Crystal & Case & Theory & Hirshfeld charge of the iridium atom in the product [e] \\
\hline
the gas-phase oxidative addition Ir(EtCp) + CH4 → IrH(EtCp)(CH3) & - & ωB97X-D3(BJ) & 0.14 \\
gas-phase oxidative addition Ir(hfac)(CO) + SiH4 → IrH(SiH3)(hfac)(CO) & hfac: hexafluoroacetylacetonate & ωB97X-D3(BJ) & 0.15 \\